Calculated properties

PET-OMat-S (machine-learned potential) predicts that SrMgAuSi2 (F222, #22) has a volume of 20.7 Å3/atom.
PET-OMat-S (machine-learned potential) predicts that Ga3AlP3Sb (R3m) (remark: without LO-TO splitting) has a maximum zone-center phonon frequency (no LO-TO splitting) of 419 1/cm.